formula  case  method  remark  electric quadrupole coupling constant C_Q of the O-17 nucleus [MHz]  electric-field-gradient (EFG) asymmetry η
amorphous indium-gallium oxide (2:1 In:Ga)  O atom (bonded to 2 In and 1 Ga; 3.06 Å from the defect) at interstitial H (charge -1; as H on metal; nearest metals In at 1.9 Å, In at 2.0 Å, In at 2.4 Å, Ga at 2.7 Å and Ga at 3.2 Å)  DFT-r2SCAN  such values missed their lab check; a learned potential made the glass; usually not the lowest form at this charge  5.09  0.46
amorphous In-Ga-Zn oxide (In:Ga:Zn = 4:2:3)  O atom (bonded to 3 In; 3.93 Å from the defect) at an O vacancy holding one H (charge +1; as H on metal; the missing O was bonded to 1 In, 1 Ga and 2 Zn; nearest metals Zn at 1.9 Å, Zn at 2.0 Å, Ga at 2.9 Å, Ga at 3.0 Å and In at 3.7 Å)  DFT-r2SCAN  such values missed their lab check; a learned potential made the glass; includes a lasting rearrangement of the glass  6.10  0.15
amorphous mixed oxide of indium, gallium and zinc in the atomic proportions 2:2:1  O atom (of a hydroxyl; neighbours Ga at 1.82 Å (which has 4 O), In at 2.13 Å (6 O); H at 1.010 Å; 1.01 Å from the defect) at interstitial H (charge +1; as a hydroxyl; nearest metals Ga at 2.3 Å, Ga at 2.3 Å, Zn at 2.4 Å, Zn at 2.5 Å and In at 2.6 Å)  HSE06 on r2SCAN geometries  such values missed their lab check; a learned potential made the glass; includes a lasting rearrangement of the glass  5.36  0.38
amorphous mixed oxide of indium, gallium and zinc in the atomic proportions 5:1:3  O atom (bonded to 2 In and 2 Zn; 3.59 Å from the defect) at an O vacancy holding one H (charge +1; as H on metal; the missing O was bonded to 3 In and 1 Zn; nearest metals In at 2.0 Å, In at 2.4 Å, In at 2.5 Å, Zn at 2.9 Å and In at 3.4 Å)  DFT-r2SCAN  such values missed their lab check; a learned potential made the glass; the structure isn't a minimum in HSE06  2.49  0.53